Simulation summary

formula, symmetry, system, theory, remark, result
MgZnSeTe, Pmm2, -, DFT-PBEsol, -, density 4.504 g/cm³; mean distance to the nearest neighbour 2.548 Å; lattice constant a 4.215 Å; lattice constant b 4.282 Å; lattice constant c 6.051 Å; mean distance from the Zn site to its 4 nearest neighbours 2.557 Å
Al2As4Ca2Sr, C2/m, -, PET-MAD-S 1.6 (machine-learned potential), -, formation energy -1.0 eV per atom
Co6Nb7 μ phase, -, +1.5% uniaxial strain along [11-20], DFT-r2SCAN, -, "density of states within about 0.4 eV of the Fermi level 1.009 states/eV per atom; energy relative to the unstrained cell 2.717 meV/atom; uniaxial stress, positive in tension 4.482 GPa"
Ge3Nb5, I4/mcm, -0.5% biaxial strain in the (100) plane, DFT-PBEsol, -, volume 16 Å³ per atom
Ag3F7Hf, Cm, "+2.4% uniaxial strain along [100], other dimensions held", DFT-r2SCAN, -, electron effective mass 0.65 electron masses
RuCo3NiAg3, P1, P1 order with 47% unlike pairs, DFT-PBEsol, -, density 10.37 g/cm³; mean distance to the nearest neighbour 2.470 Å; lattice constant a 4.901 Å; lattice constant b 5.254 Å; lattice constant c 8.833 Å
C22H18O2, P-1, -, DD-PBE0, -, computed band gap 4.4 eV
HgMg4S5, I-4, -, DFT-PBEsol, -, volume 23 Å³ per atom
AlB2-type ZrB2, P6/mmm, -2% uniaxial strain along [0001], MS-PBEl, -, "density of states within about 0.2 eV of the Fermi level 0.109 states/eV per atom; energy relative to the unstrained cell 5.321 meV/atom; uniaxial stress, positive in tension -8.020 GPa"
CdHgO2, I-42d, -, MS1, doubtful: it includes the strain energy of another functional's geometry, formation energy -0.6 eV per atom
CaMg5Se6, C2/m, -0.8% biaxial strain in the (100) plane, r2SCAN-L, -, volume 21 Å³ per atom
PbHgS2, P4/mmm, on the lattice of PbCdS2, DFT-r2SCAN, -, density of states within about 0.2 eV of the Fermi level 0.205 states/eV per atom; mean Fermi velocity 7.271 10⁵ m/s
Cu2GeMgTe4, Amm2, -, SevenNet-l3i5 (machine-learned potential), without LO-TO splitting, highest zone-center phonon 256 cm⁻¹
Hf2Se10TiZr2, R3m, -, DFT-PBEsol, -, volume 21 Å³ per atom
Mo8Ta, I4/mmm, +1.5% biaxial strain in the (100) plane, SevenNet-0 (machine-learned potential), -, volume 16 Å³ per atom
AlCo2Nd2, Immm, -, SOGGA, "doubtful: the average over energy may be far from the value at the Fermi level itself, and can even change the other way", density of states within about 0.2 eV of the Fermi level 2.897 states/eV per atom